First-principles data

trigonal HgSe (P3221); DFT-PBE (remark: doubtful); mean electronic dielectric constant ε∞ 8.918; directionally averaged long-wavelength refractive index 2.986; vs experimental value: HgSe (F-43m): electronic permittivity 12, refractive index 3.46 (at 589 nm)
CsRbZrCl6 (F-43m); DFT-PBE; mean electronic dielectric constant ε∞ 2.776
trigonal SnPt2S6 (P-31m), ε_biax = +2% in the (0001) plane; PBE+D3(BJ) (remark: doubtful); mean electronic dielectric constant ε∞ 12.03; directionally averaged long-wavelength refractive index 3.469
tetragonal TlInClBr (P4mm); DFT-PBE; mean electronic dielectric constant ε∞ 5.765